DFT results

vdW-DF3-opt2 gives Cd2Hg2SeS3 (space group C2) a mixing enthalpy with respect to I-42d CdHgSe2 and I-42d CdHgS2 of 2.700 meV atom⁻¹.